Calculated properties

Calculations on an Au substitutional on Pt (Au_Pt) (next to 8 Pt and 4 V) in tetragonal VCrPt6 [P4/mmm] (1 in 24) with PBEsol yield a lattice constant a of 3.873 Å, a length of lattice vector c of 7.744 Å, an average nearest-neighbor distance at the 12-coordinate dopant site of 2.748 Å and a change in average atomic volume of 0.464 %.
Calculations on MgZrPdZn [F-43m] with r2SCAN yield a lattice constant a of 6.516 Å.
With r2SCAN, we obtain for a Co substitutional on Ti (CoTi) (6-fold site) in ε-TiO (1 in 18) a lattice constant a of 4.991 Å, a length of lattice vector c of 2.865 Å, an average nearest-neighbor distance at the 6-coordinate dopant site of 2.209 Å and a change in average atomic volume of 0.498 %.
Calculations on Sc6ZrS8 [Fm-3m] with r2SCAN yield a lattice constant a of 10.38 Å.
Calculations on monoclinic Mo5Ag [C2/m] with r2SCAN yield a lattice constant a of 9.465 Å, a b of 4.485 Å, a length of lattice vector c of 5.509 Å, a crystal density of 10.25 g/cm3, an average nearest-neighbor distance ⟨dNN⟩ of 2.679 Å and a ∠(a, c) of the conventional cell of 125.5 degrees.
Calculations on Bi substituting for S (site 6 of 6) in TiSnS3Se [P3m1] (5.56% Bi) with r2SCAN+D3(BJ) yield a lattice constant a of 3.606 Å, a length of lattice vector c of 23.65 Å, an average nearest-neighbor distance at the 3-coordinate dopant site of 2.946 Å and a change in average atomic volume of 0.613 %.
Calculations on a (11-20) film of SrCu (about 8 Å thick) with PBEsol yield a lattice constant a of 7.374 Å, a b of 8.013 Å, an average nearest-neighbor distance ⟨dNN⟩ of 2.722 Å and a vertical distance between the top and bottom atoms of 6.290 Å.
Calculations on Hf2Br5I [Amm2] with r2SCAN+D3(BJ) yield a lattice constant a of 6.195 Å, a b of 11.74 Å, a length of lattice vector c of 7.079 Å, a crystal density of 5.697 g/cm3, an average nearest-neighbor distance ⟨dNN⟩ of 2.695 Å and a mean separation ⟨d⟩ between hafnium and its 7 closest neighbors of 2.748 Å.
With r2SCAN, we obtain for a Nb substitutional on Pb (NbPb) in pyrite-type PbO2 [Pa-3] (1 in 16) a lattice constant a of 5.356 Å, an average nearest-neighbor distance at the 6-coordinate dopant site of 2.015 Å and a change in average atomic volume of -0.575 %.
With PBEsol, we obtain for Rb2RuCl4Br2 [I4/mmm] a lattice constant a of 7.124 Å, a length of lattice vector c of 9.847 Å, a crystal density of 3.812 g/cm3, an average nearest-neighbor distance ⟨dNN⟩ of 2.622 Å and a mean separation ⟨d⟩ between rubidium and its 12 closest neighbors of 3.539 Å.
Calculations on Mg substituting for Cd in cubic perovskite CsCdF3 [Pm-3m] (1 in 7) with r2SCAN yield a lattice constant a of 4.437 Å, an average nearest-neighbor distance at the 6-coordinate dopant site of 2.044 Å and a change in average atomic volume of -3.338 %.
With PBEsol, we obtain for a Mn substitutional on Ti (MnTi) (site 1 of 3) in tetragonal Ti5Co3 [P4/mmm] (1 in 20) a lattice constant a of 2.946 Å, a length of lattice vector c of 12.36 Å, an average nearest-neighbor distance at the 8-coordinate dopant site of 2.531 Å and a change in average atomic volume of -0.567 %.